Zn5MgSeTe5 [No. 156], Sb atom occupying a Mg lattice site, substitution level 1/4 / r²SCAN / substitution energy: 4.33 eV
SnZrS2Te2 [No. 156], Sb atom occupying a Sn lattice site (next to 6 Te), substitution level 1/8 / r²SCAN (remark: doubtful: it includes the strain energy of another functional's geometry) / substitution energy: 0.42 eV
SnPd5 [No. 155], Au atom occupying a Pd lattice site (next to 10 Pd and 2 Sn), substitution level 1/20 / r²SCAN / substitution energy: 0.09 eV
Pd3Pt3Y2 [No. 47], Zn atom occupying a Pt lattice site (site 3 of 3), substitution level 1/12 / r²SCAN / substitution energy: 0.03 eV
ScMn6Sn6 [P6/mmm], Ge substituting for Sn (site 3 of 3), 1 in 18 / r²SCAN (remark: doubtful) / substitution energy: 0.20 eV
HgSbTeI [No. 8], Al atom occupying a Hg lattice site, substitution level 1/6 / r²SCAN / substitution energy: 0.27 eV
Sn2Pd4Ca [No. 140], Cu atom occupying a Pd lattice site, substitution level 1/16 / r²SCAN (remark: doubtful) / substitution energy: 0.70 eV
Y4AsP2 [No. 11], Ta atom occupying an Y lattice site (next to 4 P), substitution level 1/16 / PET-MAD-S 1.6 (machine-learned potential) / substitution energy: 3.00 eV
SnTiBa2O6 [No. 25], P atom occupying an O lattice site (site 1 of 5), substitution level 1/24 / GGA-PBEsol / substitution energy: 7.28 eV
Rh3BaGe2 [No. 74], As atom occupying a Ge lattice site, substitution level 1/12 / r2SCAN+SOC (remark: doubtful: it includes the strain energy of another functional's geometry) / substitution energy: -0.26 eV
CsCl-type InPd, As atom occupying an In lattice site, substitution level 1/16 / SevenNet-0 (machine-learned potential) / substitution energy: 0.88 eV
Ga3Mo [No. 136], Li atom occupying a Ga lattice site (3-fold site), substitution level 1/24 / LDA (remark: doubtful: it includes the strain energy of another functional's geometry) / substitution energy: 1.06 eV
tetragonal strontium titanate [No. 140], N atom occupying an O lattice site (6-fold site), substitution level 1/24 / SOGGA (remark: doubtful: it includes the strain energy of another functional's geometry) / substitution energy: 5.24 eV
Hf3Si2 [No. 127], Sn atom occupying a Si lattice site, substitution level 1/12 / r²SCAN / substitution energy: 1.63 eV
MoWTa2N4 [No. 10], Bi atom occupying a Ta lattice site (site 2 of 2), substitution level 1/8 / r2SCAN+SOC (remark: doubtful: it includes the strain energy of another functional's geometry) / substitution energy: 7.54 eV
PdGeS [No. 29], P atom occupying a Ge lattice site, substitution level 1/8 / SCAN+rVV10 (remark: doubtful: it includes the strain energy of another functional's geometry) / substitution energy: 0.36 eV
Ge3Te4 [No. 166], Pb atom occupying a Ge lattice site (site 1 of 2), substitution level 1/12 / rVV10 / substitution energy: -0.15 eV
triiron aluminide [No. 123], Ni atom occupying a Fe lattice site (next to 2 Al and 12 Fe), substitution level 1/24 / r²SCAN / substitution energy: 0.24 eV
TiSn2O4 [No. 135], Tl atom occupying a Sn lattice site, substitution level 1/8 / HSE (remark: doubtful: it includes the strain energy of another functional's geometry) / substitution energy: 1.49 eV
Cu2SiS3 [No. 43], O atom occupying a S lattice site (site 3 of 3), substitution level 1/12 / r2SCAN+D3(BJ)-ATM (remark: doubtful: it includes the strain energy of another functional's geometry) / substitution energy: -1.92 eV
SrZn5 [P6/mmm], Pd substituting for Zn (6-fold site), 1 in 30 / WC (remark: doubtful: it includes the strain energy of another functional's geometry) / substitution energy: -0.79 eV
SnPb2S2Se [No. 1], P atom occupying a Se lattice site (next to 3 Pb and 3 Sn), substitution level 1/6 / SCAN+rVV10 (remark: doubtful: it includes the strain energy of another functional's geometry) / substitution energy: 1.28 eV
MoVS3Se [P1], Nb substituting for Mo (next to 4 S and 2 Se), 1 in 4 / HSE06+D3(BJ) (remark: doubtful: it includes the strain energy of another functional's geometry) / substitution energy: -1.15 eV
KLiSO4 [P63], P substituting for O (2-fold site), 1 in 24 / vdW-DF-cx (remark: doubtful: it includes the strain energy of another functional's geometry) / substitution energy: 5.90 eV
antiperovskite copper palladium nitride, Pb atom occupying a Pd lattice site, substitution level 1/8 / r²SCAN / substitution energy: 2.25 eV
Cu2CdSiS4 [Pmn21], Ca substituting for Cu, 1 in 8 / LDA (remark: doubtful: it includes the strain energy of another functional's geometry) / substitution energy: -1.30 eV
Cu2CaP2 [No. 139], As atom occupying a P lattice site, substitution level 1/18 / BEEF-vdW (remark: doubtful: it includes the strain energy of another functional's geometry) / substitution energy: 0.24 eV
FeSi2 [Cmce], W substituting for Fe (site 2 of 2), 1 in 8 / MACE-MPA-0+D3(BJ) (machine-learned potential) / substitution energy: 1.88 eV
W5Si3 [C2/c], Cd substituting for W (6-fold site), 1 in 20 / PET-MAD-S 1.6 (machine-learned potential) / substitution energy: 2.86 eV
stannite CdCu2SiTe4 [No. 121], As atom occupying a Cd lattice site, substitution level 1/4 / r²SCAN / substitution energy: 2.32 eV
ZnMg3Si2O8 [No. 164], Ge atom occupying a Si lattice site, substitution level 1/6 / SevenNet-0 (machine-learned potential) / substitution energy: 3.30 eV
silver tetracyanoborate [No. 215], F atom occupying a C lattice site, substitution level 1/12 / SevenNet-l3i5 (machine-learned potential) / substitution energy: 1.91 eV